r2SCAN+rVV10 predicts that the band of the scissor of OH2 bonded to Hf (3 modes per cell) on hydroxylated m-HfO2(-111) surface (coverages in nm⁻²: terminal OH 2.3, bridging OH 2.3, H2O 2.3) (in-plane cell area of 1.3 nm²) (remark: such values missed their lab check in r2SCAN+rVV10) has an intensity-weighted average harmonic wavenumber of 1665 cm⁻¹ and a harmonic frequency ω of the deuterated analog (D for H) of 1212 cm⁻¹. binary-encounter-Bethe (BEB) theory on Hartree-Fock orbitals with an ωB97M-V threshold predicts that gaseous InMe2(NCO) (name: (isocyanato)dimethylindium) (remark: not checked against measurements) has a total ionization cross section at an incident electron energy of 10 eV of 0.0359 Å², a total ionization cross section at an incident electron energy of 12 eV of 0.421 Å², a total ionization cross section at an incident electron energy of 15 eV of 1.43 Å², a total ionization cross section at an incident electron energy of 20 eV of 4.16 Å², a total ionization cross section at an incident electron energy of 30 eV of 8.38 Å² and a total ionization cross section at an incident electron energy of 50 eV of 12.4 Å². RPBE//rev-vdW-DF2 predicts that the reaction 7/3 IrAl(s) + IrCl(CO)3(g) → Al2O3(s) + 1/3 AlCl3(s) + 10/3 Ir(s) + 3 C(s) (remark: this method missed its lab check, putting depositions too far uphill) has an E_elec(products) − E_elec(reactants) of -5.72 eV, a ΔG at 200 °C with each gas at 1 bar of -4.05 eV, a ΔG at 300 °C with each gas at 1 bar of -3.72 eV and a ΔG at 400 °C with each gas at 1 bar of -3.39 eV. PBEsol on r2SCAN+rVV10 geometries gives Sc substituting for Ga at the 180° domain wall on (10-10) in wurtzite GaN (IDB* boundary (zigzag), defect carrying charge 0, sheet density of one defect per 99 Å²) (remark: not checked against measurements) a defect binding energy at the domain wall, where positive values favor binding of 0.120 eV and an absolute energy difference between the two domains of 0.000 eV.